Computed values

According to HSE06, wurtzite AlN doped with 50% Lu on the cation sites (stress-free, one quasi-random Al24Lu24N48 cell) (remark: this method missed its lab check) has a calculated band gap (counting any defect levels) of 3.80 eV.
According to r2SCAN+rVV10 on rescaled rev-vdW-DF2 geometries, In in place of one Ni atom 4.0 Å below the ferromagnetic Ni(111) surface (remark: the same calculation in rev-vdW-DF2 missed its lab check on pure metals) has an incorporation energy of In in place of Ni (In supplied by gaseous InH3 minus 3/2 H2, removed atom added to the ferromagnetic Ni crystal) of -1.57 eV.
At the PBEsol ΔSCF on r2SCAN+rVV10 geometries level, a C atom (bonded to 3 H and Al) of intact adsorbed AlMe2(OiPr) on hydroxylated m-HfO2(-111) with terminal and bridging OH coverages of 2.3 and 2.3 nm⁻² (coverage 0.76 per nm²) (remark: not checked against measurements) shows a C 1s BE shift from the gas-phase DMAI value for C with bonds to 3 H and Al of -1.68 eV.
At the r2SCAN level, PdSn3 (Cmce) (r2SCAN structure, axes b < c < a) shows a G/A (ballistic) across (111) of 0.395 ×10¹⁵ S/m².
According to r2SCAN-D4//ωB97X-D3(BJ), gaseous Si3H8 (name: trisilane) (remark: not checked against measurements; the ion is at best metastable) has an adiabatic electron affinity (AEA) of 0.06 eV and a vertical detachment energy (VDE) of the anion of 0.99 eV.
At the HSE06 on r2SCAN geometries level, a Zn atom (bonded to 4 O; to 5 O without the defect; 2.13 Å from the defect) at an O vacancy (charge 0; the missing O was bonded to 1 In, 1 Ga and 2 Zn; nearest metals In at 1.7 Å, Zn at 1.9 Å, Zn at 2.1 Å, Ga at 2.6 Å and In at 3.3 Å) in amorphous InGaZnO4 (a-InGaZnO4) (remark: such values missed their lab check; a learned potential made the glass) shows an electric quadrupole interaction constant C_Q(⁶⁷Zn) of 16.0 MHz.
According to r2SCAN+rVV10, the etch step *MgF + HF(g) → *MgF-F + H (on 1 O) (HF splitting its H-F bond; once the site has reacted with 1 HF) on clean (100) facet of MgO (1.41 nm² cell) (remark: not checked against measurements; other bonds change too; the product isn't quite the equation's) has an E_rxn (product minus isolated reactants) of -1.08 eV.
At the LAK + Landauer transport level, the bcc-Mo Σ11[1-10](113) STGB with Si impurities (substituting for Mo, 1.01 solute atoms per nm²) (remark: the same calculation in r2SCAN missed its lab check on pure metals' clean boundaries; may not be converged) shows a ΔRA relative to the clean boundary of 0.014 fΩ m², a specific resistance (resistance × area) of 0.924 fΩ m², an average electron reflection coefficient of 52.1 % and a Landauer–Büttiker conductance per unit area of 0.5634 ×10¹⁵ S/m².
At the binary-encounter-Bethe (BEB) theory on Hartree-Fock orbitals with an ωB97M-V threshold level, gaseous B(NH2) (name: amidoboron) (remark: not checked against measurements) shows a rate coefficient for ionization by electron impact (Maxwell–Boltzmann distribution, k_BT_e = 2 eV) of 2.5e-16 m³/s, a rate coefficient for ionization by electron impact (Maxwell–Boltzmann distribution, k_BT_e = 3 eV) of 1.6e-15 m³/s, a rate coefficient for ionization by electron impact (Maxwell–Boltzmann distribution, k_BT_e = 5 eV) of 8.5e-15 m³/s and a rate coefficient for ionization by electron impact (Maxwell–Boltzmann distribution, k_BT_e = 10 eV) of 3.7e-14 m³/s.
According to HSE06, the N_Si–Sn_Si complex in c-Si (in its lowest form at each charge) has a formation energy relative to the unstrained crystal at -1.5% hydrostatic volume strain, defect charge 0 of -117 meV, a formation energy relative to the unstrained crystal at +1.5% hydrostatic volume strain, defect charge 0 of 106 meV, a formation energy relative to the unstrained crystal at -2% biaxial strain in the (001) plane, most stable orientation, defect charge 0 of -240 meV, a formation energy relative to the unstrained crystal at +2% biaxial strain in the (001) plane, most stable orientation, defect charge 0 of 145 meV, a ΔE_form (-1% strain, uniaxial stress ∥ [110], q = 0, most stable orientation) of -87 meV and a ΔE_form (+1% strain, uniaxial stress ∥ [110], q = 0, most stable orientation) of -5 meV.
At the rev-vdW-DF2 level, CH3C(NH)NH2 adsorbed on Co(0001) shows a minimum adsorbate–surface C–Co distance of 2.01 Å, a minimum adsorbate–surface N–Co distance of 1.97 Å, a d_C–C of the adsorbed species of 1.51 Å and a maximum C–N bond distance in the adsorbate of 1.46 Å.
At the ωB97M-V//ωB97X-D3(BJ) level, gaseous CuClBr (name: bromochlorocopper) (remark: not checked against measurements; the double hybrid and the other functionals disagree) shows an electron affinity (vertical) of 4.15 eV, an adiabatic electron affinity (AEA) of 4.20 eV and a vertical detachment energy (VDE) of the anion of 4.34 eV.